Na2PbI4 (Cmmm)
functional: DFT (r2SCAN)
electronic dielectric permittivity εel (r2SCAN meta-GGA): 4.15